amorphous SiO2 film surface with an areal OH density of 4.1/nm², reaction O-H* + HfCp2Me2 → O-Hf(C5H5)2Me* + CH4 (HfCp2Me2 = bis(cyclopentadienyl)dimethylhafnium), 1.45 nm² cell, gas at 10 Pa by transition-state theory on ωB97M-V//r²SCAN+rVV10 (remark: not checked against measurements; one patch of a glass that a learned potential made; the slab has a lower form) -> Arrhenius activation energy for desorption of the gaseous product at 250 °C 0.07 eV, log10 k_des (k_des in s⁻¹) for the gaseous product at 250 °C 11.9